* Mn-doped Σ3 (111)[1-10] coherent twin grain boundary of fcc Rh, substitutional solute on the Rh site, 5.33 atoms nm⁻²: r2SCAN shortest Mn-Rh distance 2.67 Å, Bader charge of the Mn solute 0.89 e, expansion normal to the boundary, relative to the clean one 0.00 Å, magnetic moment of the Mn solute 3.59 μB